Computed values

Formula; System; Theory; d_TS(C–N) of the bond formed in the reaction [Å]; Lower bound on the imaginary frequency of the transition state [cm^-1]
bare TiN(100); reaction acetone → C3H6O* (in which its C bonds to the surface's N), 1.16 nm² cell; r2SCAN+rVV10; 2.02; 281